{"formula": "bare GaAs(110)", "case": "surface As atom (bonded to 3 Ga and As; 0.2 Å below the adsorbate-free surface's top heavy atom) beside reacted N2O (split into N2 (with no bond to the surface) and O (on Ga)), coverage 0.74 per nm²", "xc": "r2SCAN+rVV10", "remark": "other products may be lower", "smallest bond length d(As–Ga) [Å]": 2.48, "length of the longest arsenic–gallium bond [Å]": 2.50, "r(As-As) [Å]": 2.64}